Calculations on Ta2V4Zn3N3 (space group C2/c) with r2SCAN yield a cell volume per atom of 12 Å^3/atom. Calculations on C22H14O (space group P-1, no. 2) with r2SCAN+rVV10 yield a cell volume per atom of 10 Å^3/atom.